Computed values

| Formula | Space group | Case | observed | Theory | Result |
|---|---|---|---|---|---|
| NaCl-type HfB | - | - | - | PET-OMat-S (machine-learned potential) | bulk modulus 141 GPa |
| LuAlHfO5 | Amm2 | pressurized to 2 GPa | - | HSE06@PBE | computed band gap 5.63 eV |
| sellaite (MgF2) | - | - | static permittivity 5.5 | PBE | static dielectric constant 5.6 |
| BiGa2N3 | P3m1 | - | - | LDA | volume 13.4 Å³ per atom |
| InOF | Fddd | -0.75% biaxial strain in the (010) plane | - | PBE | energy relative to the unstrained cell 1.403 meV/atom; mean in-plane stress, positive in tension -1.415 GPa |
| HfPtPd2Ge2 | P2/m | - | - | AM05 | density of states within about 0.4 eV of the Fermi level 0.562 states/eV per atom |
| Ru2PtNi | P4/mmm | ε_[100] = +2.4%, uniaxial | - | PET-OMat-S (machine-learned potential) | energy relative to the unstrained cell 6.102 meV/atom; uniaxial stress, positive in tension 5.988 GPa |
| ZrSi5Ge6 | P3m1 | - | - | PBEsol | volume 22.3 Å³ per atom |